Simulation summary

Formula; System; Method; Rise of the Ti (at 7.14 fs) [Å]; Rise of the Ti (at 14.86 fs) [Å]; Rise of the Ti (at 22.29 fs) [Å]; Rise of the Ti (at 33.24 fs) [Å]; Rise of the Ti (at 46.69 fs) [Å]; Rise of the Ti (at 59.98 fs) [Å]
initially bare TiN(100), then modified (N replaced by 2 O: 5.6 per nm²); recoil ejection of Ti from the surface, kick along the outward normal to the Ti atom, which has 1 Ti-N and 4 Ti-O bonds to the surface and is outermost, 0.71 nm² cell at 0 K, one trajectory after a recoil of 14.67 eV; r2SCAN molecular dynamics; 0.54; 1.07; 1.52; 2.04; 2.58; 3.02